Calculated properties

Compound & Space group & System & Theory & Result \\
\hline
BaSrHf₂O₆ & Fm3̄m & - & DFT (r2SCAN) & unit cell dimension a 8.271 angstrom; theoretical density 7.958 g/cc; average distance from each atom to its closest neighbor 2.239 angstrom; average distance between Hf and its 6 nearest neighbours 2.068 angstrom \\
La₂ScInO₆ & P2₁/c & - & DFT (LDA) & electron band mass 0.86 m_e \\
PtTe2 & P-3m1 & (10-10) surface, 3.5 Å film & AM05 & surface energy 0.40 J/m² \\
Zr2TaNbN4 & Pmm2 & Sc substituting for Zr (site 1 of 2), 12.5% Sc & DFT (r2SCAN) & D(E) averaged from about 0.4 eV below to about 0.4 eV above EF 0.331 states/eV per atom \\